Simulation summary

Crystal & Case & Functional & Remark & Lower bound on the orders of magnitude by which uptake is faster on W(110) than on SiO₂ at 250 °C & Upper limit of the log10 uptake-rate ratio W(110)/SiO₂ at 250 °C \\
\hline
bare W(110) as against amorphous SiO₂ with 4.1 × 10¹⁴ OH/cm² & initial uptake of triethylaluminium after the inhibitor (dimethylamino)trimethylsilane (100 Pa; a full layer wherever it stays), precursor pressure at the surface 10 Pa & transition-state theory on rev-vdW-DF2//r²SCAN+rVV10 (no better than guessing on published processes) & this method missed its lab check on sticking probabilities; first steps on ideal surfaces, not a film's selectivity; one patch of a glass that a learned potential made; the limits are for a further step that takes 1 s or no time; the slab has a lower form; this approach missed its lab check on selectivity; uptake on SiO2 may be too high; uptake on W(110) is rough & 10.1 & 11.1 \\